rev-vdW-DF2 run on hydroxylated wz-ZnO(0001) with 5.6 OH per nm² in bridging positions, band of the Mo-O stretch of OH bonded to Mo and Zn (mixed with the skeletal bend at Zn bonded to four O; one mode per cell) at the reacting site after the step O-H* + MoO2Cl2 → O-MoO2Cl* + HCl, 1.1 nm² cell (remark: such values missed their lab check in r2SCAN+rVV10; the slab has an unscreened polarization field; the product may have lower forms) finished: harmonic wavenumber = 467 cm-1
r2SCAN molecular dynamics run on surface obtained by adding 1.2 H atoms per nm² to bare Mo(110), recoil ejection of MoH from the surface, kick along the outward normal to the group MoH as a whole with ligands that it shared with its neighbours, which has 10 Mo-Mo and 2 H-Mo bonds to the surface and whose Mo lies 1.11 Å below the highest atom, 0.84 nm² cell at 0 K, one trajectory after a recoil of 7.852 eV, the departing fragment being the kicked atoms with any ligands that hung on them, less any that have broken away finished: rise of the departing fragment (at 13.99 fs) = 0.54 Å, rise of the departing fragment (at 27.19 fs) = 1.00 Å, rise of the departing fragment (at 44.79 fs) = 1.56 Å, rise of the departing fragment (at 62.39 fs) = 2.04 Å, rise of the departing fragment (at 82.19 fs) = 2.50 Å, rise of the departing fragment (at 108.59 fs) = 3.00 Å
PBEsol ΔSCF on HSE06 geometries run on Si(001)–Si4O5N2 interface, Si atom (bonded to 2 O at 1.58 to 1.64 Å and 2 N at 1.74 to 1.77 Å; bonded to the added O; 2.0 Å into the amorphous Si4O5N2 from the interface) at a Si dangling bond (backed by two N and one O) with added O (charge -1; 2.7 Å into the amorphous Si4O5N2 from the interface) in a stack (remark: atoms' shifts narrowly missed their lab check; one small model of the interface; the frozen core made Si's shifts 12% too large in test molecules) finished: core-level Si 2p binding-energy shift (relative to the same atom without the defect) = -0.41 eV, initial-state part of the Si 2p shift (relative to the same atom without the defect) = -0.51 eV, final-state (screening) part of the Si 2p shift (relative to the same atom without the defect) = 0.10 eV
r2SCAN+rVV10 run on bare (111) surface of cubic bixbyite In2O3, etch step *OH + *OH → *O + H2O(g) (H2O forming from OH and a neighbouring OH; once the site has reacted with 2 HBr), 1.78 nm² cell (remark: charges from the smooth valence density) finished: Bader charge of the reacting H atom at the transition state = 0.66 e
r²SCAN run on amorphous In-Zn oxide (In:Zn = 2:1), O atom (bonded to 1 In and 3 Zn; 3.44 Å from the defect) at an O vacancy (charge +2; the missing O was bonded to 4 In; nearest metals In at 2.4 Å, In at 2.5 Å, In at 2.5 Å, In at 2.7 Å and Zn at 3.5 Å) (remark: such values missed their lab check; a learned potential made the glass) finished: quadrupole coupling C_Q of ¹⁷O = 2.48 MHz, field-gradient asymmetry η = 0.25
BEEF-vdW on rev-vdW-DF2 geometries run on α-Al2O3 (surface orientation (1-102), no adsorbates), ordered monolayer of the carboxylic acid C9H18O2 (R-COOH → RCOO* + H*, R = octyl, H* on a surface anion) (remark: this kind of calculation missed its lab check) finished: packing density with the lowest energy per molecule (out of 2.74 and 4.11) = 4.11 molecules/nm²
BEEF-vdW on rev-vdW-DF2 geometries run on adsorbate-free Al(111) surface, ordered monolayer of the phosphonic acid C11H26NO3P (R-PO(OH)2 → RPO3H* + ½ H2, R = 11-aminoundecyl), 3.63 molecules per nm², 1 per cell (remark: not checked against measurements) finished: work function of the uncoated surface = 4.29 eV
PBEsol + transition-state theory with r2SCAN vibrations run on tetragonal moly disilicide (I4/mmm), stoichiometric crystal (remark: the same calculation in r2SCAN missed its lab check on diffusion in compounds; may not be converged with the cell's size; a lower path may exist) finished: Arrhenius activation energy at 300 °C of the net-transport (not tracer) diffusivity of Si (in the basal plane) = 2.95 eV, log10 of the net-transport (not tracer) diffusivity of Si in cm²/s at 100 °C (in the basal plane) = -40.7, log10 of the net-transport (not tracer) diffusivity of Si in cm²/s at 300 °C (in the basal plane) = -26.9, log10 of the net-transport (not tracer) diffusivity of Si in cm²/s at 400 °C (in the basal plane) = -23.0
PBEsol run on tetragonal niobium trialuminide (I4/mmm), Vac_Al-N_i pair, vacancy on the 2b Al site, D022 structure (remark: not checked against measurements) finished: formation energy relative to that of N's most stable site (extreme Al-rich limit, where a native defect costs no energy) = 2.48 eV, formation energy relative to that of N's most stable site (extreme Nb-rich limit, where a native defect costs no energy) = 0.29 eV, formation energy relative to that of N's most stable site (chemical potentials midway between their two extremes) = 0.80 eV
r²SCAN run on hexagonal molybdenum monophosphide (P-6m2), point defect Ag_P, rich limits set by the pure elements or spontaneous vacancies, ignoring other compounds (remark: not checked against measurements) finished: solution energy (Mo-rich, Ag from bulk Ag) = 2.75 eV, solution energy (P-rich, Ag from bulk Ag) = 4.16 eV
r²SCAN run on β-Si3N4 (P63/m), C on N's site next to a vacancy of N, on the N site with 3 Si neighbours at a mean 1.73 Å and the N site with 3 Si neighbours at a mean 1.74 Å, net spin 0 μB at charge +2 and 1 μB at charge +1, in a metastable form at charge +1 (remark: one charge is never the lowest (negative U); this method missed its lab check) finished: transition level above valence band (+2/+1) = 0.71 eV, transition level below conduction band (+2/+1) = 4.28 eV
r²SCAN run on Ta-doped Σ7 (321)[-111] symmetric tilt grain boundary in fcc Cu, one solute atom per 0.96 nm² (remark: this method missed its lab check) finished: segregation energy from a substitutional site in bulk Cu (negative if bound) (most stable site) = -0.78 eV
PBEsol ΔSCF on r2SCAN+rVV10 geometries run on bare Ru(0001) slab, surface Ru atom (bonded to 9 Ru, and to Ta of the adsorbate; level with the adsorbate-free surface's top heavy atom) beside intact adsorbed Ta(NtBu)(NEt2)3, coverage 0.63 per nm² (remark: its lab check passed, but had no case like this) finished: core-level Ru 3d5/2 binding energy (from the Fermi level, calibrated to one measured line) = 279.61 eV, core-level Ru 3d5/2 binding-energy shift (relative to the substrate's own line) = -0.39 eV
RPBE//r2SCAN+rVV10 run on initially bare HfN(100), after adsorbing 1.2 F per nm², reaction HF(g) → F(surface) + 1/2 H2(g), 0.81 nm² cell (remark: not checked against measurements) finished: mean reaction energy (from zero up to this coverage) = -2.31 eV
HSE06 (relaxed in HSE06) run on F on O's site in amorphous In-Ga oxide (In:Ga = 3:1), at an O site originally bonded to Ga at 1.84 Å, Ga at 1.88 Å, In at 2.18 Å (remark: a learned potential made the glass; not checked against measurements; one site in one model) finished: Fermi level, counted upwards from the conduction band minimum, at which the ion takes two electrons and parts into a neutral O vacancy and a distant ion (charge +1) = 0.82 eV
PBE0-D3(BJ)//ωB97X-D3(BJ) run on protolytic elimination of HCl from NbHCl4 + H2 to form NbH2Cl3 in the gas phase (remark: the same calculation in ωB97M-V missed its lab check on activation energies; the saddle lies below the separated products) finished: activation enthalpy at 298 K (from separated reactants, singlet path) = 116.3 kJ/mol
r²SCAN run on Al3Sc (Pm-3m), L12 structure, in shear on (001) along [110], other stresses relaxed finished: strain energy (at 21% shear strain) = 161.9 meV/atom
binary-encounter-Bethe (BEB) theory on G0W0 levels//ωB97X-D3(BJ) run on gaseous Ge(hmds)2, name: bis(bis(trimethylsilyl)amido)germanium (remark: this method missed its lab check) finished: peak total electron-impact ionization cross section = 61.3 Å²
HSE06 on r2SCAN geometries run on amorphous In-Zn oxide (In:Zn = 1:3), H atom (of a hydroxyl; nearest O at 1.017 and 3.07 Å; its O has Zn at 1.97 Å (which has 4 O), Zn at 2.00 Å (4 O), Zn at 2.05 Å (4 O); H at 1.30 Å) at two interstitial H from a split H2 (charge 0; as one H on metal and a hydroxyl; the metals nearest to either H are Zn at 1.6 Å, Zn at 2.3 Å, Zn at 2.4 Å, Zn at 2.4 Å and Zn at 2.6 Å) (remark: such values missed their lab check, which had only other elements; a learned potential made the glass) finished: quadrupole coupling C_Q of ²H = 0.172 MHz, field-gradient asymmetry η = 0.01
ωB97X-D3(BJ) run on pre-reaction complex of the gas-phase protolysis SnCl2 + PH3 → Sn(PH2)Cl + HCl, singlet finished: entropy at 298 K and 1 bar relative to the separated reactants = -134.6 J/(mol K), total Hirshfeld charge on the first reactant's atoms = -0.25 e
PBEsol on HSE06 geometries run on monoclinic zirconium oxide (P21/c), Ga_Zr-C_O pair, charge +2, spin 1/2, on the O site with 3 Zr at a mean 2.09 Å, about C1 symmetry, nucleus: Zr with 7 O at 2.05 to 2.28 Å, 3.11 Å from the atom with the most spin (remark: the isotropic part is numerically unsure by about 3 MHz; the isotropic part lacks core polarization) finished: isotropic ⁹¹Zr hyperfine coupling a = -11.9 MHz
ωB97M-V/SMD//B3LYP-D4 run on first intermediate in the aqueous cleavage of the Si-O bond of Si(OSiH3)(OH)F-OSiH3 (a cluster model of SiO2) by HF with H3PO4, 3 further explicit waters, etchant at 1 mol/L, its parts already together, associative path; at this point: adduct (remark: a structure keeps a stray imaginary mode) finished: Si-O Wiberg bond order (bond to the leaving group) = 0.69, intrinsic atomic orbital charge on the central Si = 1.95 e, intrinsic atomic orbital charge on the leaving O = -1.02 e
r²SCAN run on V_N–H complex near the SiO2/GaN(1-100) interface, 0.5 Å into the GaN from interface 1 (remark: one site in one model; includes a wider rearrangement of the stack; the carrier is trapped on other atoms nearby; not checked against measurements) finished: binding energy (positive if bound) relative to interstitial H 5.7 Å into the GaN (Fermi level at the CBM of GaN) = 2.14 eV
r²SCAN run on monoclinic hafnium dioxide, H_i-Sc_Hf pair, charge 0 (remark: such values missed their lab check) finished: initial-state O 1s binding-energy shift from the perfect crystal (one atom 3.1 Å from the defect's centre, the 3rd highest in value of 3 sorts there) = -0.15 eV, initial-state O 1s binding-energy shift from the perfect crystal (one atom 3.1 Å from the defect's centre, the 2nd highest in value of 3 sorts there) = 0.01 eV, initial-state O 1s binding-energy shift from the perfect crystal (one atom 3.1 Å from the defect's centre, the highest in value of 3 sorts there) = 0.07 eV, initial-state O 1s binding-energy shift from the perfect crystal (one atom 3.5 Å from the defect's centre) = 0.03 eV, initial-state O 1s binding-energy shift from the perfect crystal (one atom 3.7 Å from the defect's centre) = 0.05 eV, initial-state O 1s binding-energy shift from the perfect crystal (one atom 5.3 Å from the defect's centre) = 0.18 eV
r²SCAN run on monoclinic indium gallium zinc oxide (P2/m), N_O-Li_Zn pair, with its cations ordered, on the O site with 2 Ga + 2 Zn neighbours at a mean 2.03 Å, net spin 0 μB at charge 0 and 1 μB at charge -1, in a metastable form at charge 0 (remark: one charge is never the lowest (negative U); a lower electronic state was found; one charge would lose its carrier to a band; such barriers missed their lab check, and real ones can be far lower) finished: classical capture barrier from the configuration-coordinate curves (electron capture at charge 0) = 0.93 eV, Marcus capture barrier (electron capture at charge 0) = 1.54 eV, classical capture barrier from the configuration-coordinate curves (hole capture at charge -1) = 0.29 eV, Marcus capture barrier (hole capture at charge -1) = 0.28 eV
r2SCAN ΔSCF on r2SCAN+rVV10 geometries run on bare zinc-blende ZnS(110), surface Zn atom (bonded to 3 S, and to Br of the adsorbate; 0.1 Å below the adsorbate-free surface's top heavy atom) beside reacted HBr (split into Br (on Zn) and H (on S)), coverage 0.82 per nm² (remark: its lab check passed, but had no case like this; other products may be lower) finished: core-level Zn 2p3/2 binding-energy shift (relative to the substrate's own line) = -0.48 eV, initial-state part of the Zn 2p3/2 shift (relative to the substrate's own line) = -0.79 eV, final-state (screening) part of the Zn 2p3/2 shift (relative to the substrate's own line) = 0.31 eV
r2SCAN+rVV10 run on clean (10-10) AlN, reaction CBr4(g) → CBr3* + Br* (dissociative adsorption; CBr3 goes to the Al atom and Br to the N atom) at two bonded surface atoms (bare Al and bare N), 1.23 nm² cell (remark: a much lower form of the product may exist) finished: change in the cell's outward dipole (after the step, with any gaseous product gone, from the surface before the step) = -0.03 e Å
HSE06 at r2SCAN's lattice run on β-Ga2O3 (C2/m), Ti on Ga's site next to interstitial H, charge +1, at a 6-fold site of Ga, C1 symmetry, local vibrational mode: the 2nd highest of 2, a bend or wag of H across its bond to O finished: harmonic wavenumber = 1136 cm-1
r2SCAN+rVV10 run on Al,P-codoped polar orthorhombic HfO2 (Pca2₁) with 3.12% Al and 3.12% P on the cation sites, stress-free, one quasi-random Hf30AlPO64 cell (remark: not checked against measurements; a more distorted form of the stress-free polar phase is lower) finished: mean optical permittivity = 4.62
DD-RSH-CAM run on tetragonal hafnium(IV) silicate (I41/amd), point defect Mn_Si finished: distance from the Mn atom to its nearest neighbour, O (charge -1) = 1.81 Å, displacement of the Mn atom from the lattice site (charge -1) = 0.00 Å, distance from the Mn atom to its nearest neighbour, O (charge -2) = 1.91 Å, displacement of the Mn atom from the lattice site (charge -2) = 0.00 Å
r2SCAN+rVV10 run on a free-standing (001) film of 6 cation layers cut from monoclinic (P21/c) HfO2, 2×1 cell, bare, doped with 1 Ca for Hf and 1 O vacancy per 53 Å² cell, dopants in the outermost cation layer (remark: not checked against measurements; the k-mesh can miss a band edge) finished: ionisation energy (face near the dopants) = 6.48 eV, ionisation energy (far face) = 7.40 eV, electron affinity (face near the dopants) = 2.46 eV, electron affinity (far face) = 3.37 eV, computed band gap (counting any surface states) = 4.03 eV
r2SCAN-D4/SMD//B3LYP-D4 run on HF-induced splitting of AlF2(H2O)-OAl(OH)2(H2O) (Al2O3 model cluster) at its Al–O bond with H3O⁺ as co-reactant under aqueous conditions, 3 further explicit waters, etchant at 1 mol/L, its parts already together, a path on which the metal first binds the new group (remark: this method missed its lab check; includes the metal's uptake of water; the metal may hold too few waters; forms with a further bridge, which can be much lower, were left out) finished: Gibbs energy of the reactant complex relative to the separated reactants (25 °C) = -74.2 kJ/mol, Gibbs energy of the first transition state relative to the separated reactants (Al-F forms, 25 °C) = -59.5 kJ/mol, Gibbs energy of the intermediate relative to the separated reactants (with the bond whole and a new group other than water on the metal, 25 °C) = -103.4 kJ/mol, Gibbs energy of the second transition state relative to the separated reactants (Al-O breaks, 25 °C) = -61.4 kJ/mol, Gibbs energy of the product complex relative to the separated reactants (25 °C) = -71.8 kJ/mol